1. YAu [P63/mmc]: MACE-MPA-0 (machine-learned potential) ΔEf -0.74 eV per atom